Simulation summary

Compound & Symmetry & Method & RPA energy with respect to decomposition products [meV per atom] \\
\hline
Be$_{3}$O$_{4}$Zn & I-42m & the RPA on the rivals' mixture (on r²SCAN's orbitals) & 90 \\